Br3CdITeZn2 in Imm2 was studied in r²SCAN, where its static permittivity equals 7.2.

NPZnZr in P3m1 was studied in r2SCANh, where its static permittivity equals 33.6.

Ba4KNb4O24Rb3Ti4 in R3m was studied in r²SCAN, where its static permittivity equals 33.3.

Within r2SCANh, AlAs4CdGaSi in P-421m is found to have a static permittivity of 12.0.

Within PBE0, Ca2O8Ti3 in C2/m is found to have a static permittivity of 43.9.

Within r²SCAN, ScAl2N3 in Pmn21 is found to have a static permittivity of 14.1.

NiHfO3 in R3c was studied in r2SCAN+U, with HSE06's ε∞, where its static permittivity equals 15.5.

Hf7SnO16 in I-4m2 was studied in PBEsol, where its static permittivity equals 49.3.

Within HSE06, Ca2O10Si2SnTi in P-1 is found to have a static permittivity of 15.2.

O3SiZn in R3c was studied in r²SCAN, where its static permittivity equals 24.1.

Within HSE06, stishovite (O2Si) in P42/mnm is found to have a static permittivity of 10.5. In experiments on O2Si (amorphous, quartz glass), the static permittivity is 3.8.

Mo8O26Zr in P-1 was studied in r²SCAN, where its static permittivity equals 37.2.

Within r²SCAN, Nd2O9Zr3 in P-1 is found to have a static permittivity of 31.4.

AlGaLaN3 in Cc was studied in r²SCAN, where its static permittivity equals 19.4.

P2SrTh in I41/amd was studied in r2SCAN+rVV10, where its static permittivity equals 33.6.

Ba2Hf5O18Ra4Ti in C2/m was studied in r²SCAN, where its static permittivity equals 83.7.